Task: estimate the DFT (PBEsol) result for the (100) surface of CoNiCu [Imm2] (3.7 Å film).
Answer: density of states within about 0.2 eV of the Fermi level 1.325 states/eV per atom, spin polarisation near the Fermi level -74.96 % and largest spin moment on one atom 1.902 μB

Task: estimate the DFT (PBE) result for a (001)-oriented surface of Pt [Fm3̄m] (9.9 Å thin film).
Answer: surface energy 1.9 J/m2
In the lab, Pt (Fm-3m) shows a mean surface energy of 2.28 J/m² (at the melting point).

Q: What does DFT-LDA give for a two-dimensional (2D) nanosheet of NbFeSe₄ [Cm] (2 ML) (remark: doubtful: it includes the strain energy of another functional's geometry)?
A: The cleavage energy is 0.2 J/m2.

Q: What does DFT (PBEsol) give for Co2HfSi2 [I4/mmm]?
A: The volume is 13 Å³/atom.